* MgCd2P2 [P-3m1]: HSE06 hybrid DFT assured electron complexity factor (HSE06) 6.5, assured electron DOS mass m_de calculated with the HSE06 hybrid functional 0.77 mₑ, minimum vertical separation between the two lowest conduction bands near the CBM (HSE06, up to 5 eV) 0.90 eV, larger of the average electron and hole effective masses in HSE06 0.51 mₑ